DFT results

1. HP3-SiS2: GW (G0W0@PBE) calculated smallest direct gap 4.334 eV
2. HfZrS2Se2 (P-3m1), +3% uniaxial strain along [1-100], other dimensions held: GW (G0W0@PBE) calculated smallest direct gap 1.483 eV